First-principles data

At the r2SCAN+rVV10 level, tetragonal BaCdSbF (space group P4/nmm, no. 129) shows a highest AO figure of merit for longitudinal acoustic waves of 33.36 10⁻¹⁵ s³/kg, a pressure coefficient of the mean refractive index of 1.28 10⁻³ per GPa and a max. stress optical coefficient (SOC) of 28.03 per TPa.